Calculated properties

MgLa$_{2}$GaN (P4/mmm) was studied in DFT-r2SCAN, where its near-Fermi-level density of states (DOS, window half-width ≈ 0.2 eV) equals 0.298 states/eV per atom.
Within HSEsol, NbMoPt$_{6}$Zn$_{4}$ (I4/mmm) is found to have a near-Fermi-level density of states (DOS, window half-width ≈ 0.4 eV) of 0.308 states/eV per atom.
wurtzite boron arsenide (P6$_{3}$mc) (at 4 GPa) was studied in GFN1-xTB (tight binding), where its theoretical band gap E$_{g}$ equals 1.89 eV. As measured, BAs (F-43m) at ambient pressure has a band gap of 1.8 eV (approximate value).
AgGaC$_{4}$N$_{4}$ (P$\bar{4}$3m) was studied in WC, where its formation energy equals 0.46 eV atom⁻¹.
Within r²SCAN-L, RuOF (P3m1) is found to have a total magnetic moment per atom of 0.33 Bohr magnetons per atom.
Rb$_{2}$HgF$_{5}$ (P4/mmm) was studied in DFT-r2SCAN, where its mean atomic volume equals 20.8 A^3/atom.
Within MACE-MPA-0 (machine-learned potential), BaNi$_{2}$Ga$_{2}$ (C2/m) is found to have a formation energy of -0.35 eV atom⁻¹.
ScZr$_{4}$Mg (Cmmm) was studied in DFT-PBEsol, where its lowest zone-center optical phonon frequency (negative if imaginary) equals 31.84 cm⁻¹.